Simulation summary

gaseous RuBr2(CO)4⁺, doublet, cation of: dibromotetracarbonylruthenium
functional: ωB97X-D3(BJ)
smallest C-Ru-C angle: 92 degrees
largest C-Ru-C angle: 174 degrees

RuCl2(CO)2 + CO dissociation channel of the isolated RuCl2(CO)3 molecule
functional: B2GP-PLYP-D3(BJ)//ωB97X-D3(BJ)
remark: not checked against measurements
bond dissociation energy at 0 K: 1.44 eV

GaN(0001), with NH2 on three in four of the top Ga atoms and NH3 on the rest
functional: HSE06//r²SCAN+rVV10
remark: the slab has an unscreened polarization field; a thin slab's edges, which may be those of its other face
valence band maximum relative to the vacuum level: -5.83 eV
conduction band minimum relative to the vacuum level: -2.39 eV

cyclo[C(C(CH2)(CH3))CHCHC(CH2)CHCH] adsorbed on Ru(0001)
functional: rev-vdW-DF2
remark: this method missed its lab check
formation energy (against CH4(g) and H2(g)): 6.41 eV

α-cristobalite SiO2(101) with 4.9 Q³ silanols/nm², surface O atom (bonded to 2 Si; 1.3 Å below the surface's top heavy atom; one of 4 alike)
functional: r²SCAN+rVV10
bond length O-Si: 1.62 Å

O2 interstitial in amorphous InGaZnO4 with a low mass density of 5.24 g cm⁻³, void-adjacent site where it sits as triplet O2 in charge state 0, neither O bonded to a metal
functional: r2SCAN
remark: a learned potential made the glass; not checked against measurements, and a related check on crystals missed; one site in one model
transition level below conduction band (0/-2): 0.13 eV
transition level below conduction band (0/-1): -0.34 eV
transition level below conduction band (-1/-2): 0.61 eV

amorphous Ta2O5 bearing 4.7 OH groups per square nanometer, Hf atom (in Cl2HHfO; bonded to O and 2 Cl, and to 3 O of the surface) of the adsorbed product of the step O-HfCl3* + H2O → O-HfCl2(OH)* + HCl (earlier: HfCl4 binds at O-H and loses Cl as HCl), coverage 0.79 × 10¹⁴ cm⁻²
functional: PBEsol ΔSCF on r²SCAN+rVV10 geometries
remark: not checked against measurements; one small patch, and a learned potential made the glass; the surface is metastable, as it has a lower form; the product may have lower forms; less sure for a transition metal in a compound
core-level Hf 4f7/2 binding-energy shift (relative to Hf bonded to 4 Cl in gaseous HfCl4): -2.60 eV

shandite-type Pd3Tl2S2, relaxed using the r2SCAN functional
functional: r²SCAN + SOC + Boltzmann transport with a constant mean free path
remark: the same calculation in r2SCAN missed its lab check; a component's sign depends on the scattering that is assumed
ordinary weak-field Hall coefficient at 295 K (negative if electron-like) (field along a): -9.51 ×10⁻¹⁰ m³/C
ordinary weak-field Hall coefficient at 295 K (negative if electron-like) (field along c): -2.14 ×10⁻¹⁰ m³/C
ordinary weak-field Hall coefficient at 295 K (negative if electron-like) (averaged over directions): -7.05 ×10⁻¹⁰ m³/C

gas-phase dissociative ionization e⁻ + Mo(NtBu)Cl → Mo(NtBu)⁺ + Cl + 2 e⁻
functional: r²SCAN-D4//ωB97X-D3(BJ)
remark: not checked against measurements
thermochemical threshold energy at 0 K: 10.98 eV

α-Al2O3, O interstitial paired with C replacing Al, charge -1, C1 symmetry, local vibrational mode: the 3rd highest of 3
functional: HSE06 at r²SCAN's lattice
remark: its lab check passed, but had no case like this
harmonic wavenumber: 996 cm-1

Si-Si bond cleavage in Si(SiH3)2(OH)-SiH3 (a cluster model of silicon) by NH2O⁻ in aqueous solution, 3 additional explicit water molecules, 1 M etchant, associative mechanism
functional: ωB97M-V/C-PCM//B3LYP-D4
remark: this method missed its lab check
Gibbs energy of the product complex relative to the separated reactants (25 °C): -100.6 kJ/mol

intact Hf–O bond near the amorphous HfO2/amorphous InGa3Zn2O8 interface, 3.0 Å into the amorphous HfO2 from interface 1, total charge 0, reaction: Hf-O + H2 → Hf-H + H-O
functional: RPBE
remark: one path at one site in one model; the reactants have a lower arrangement; the products have a lower arrangement; not checked against measurements
reaction energy (final less initial state): 0.17 eV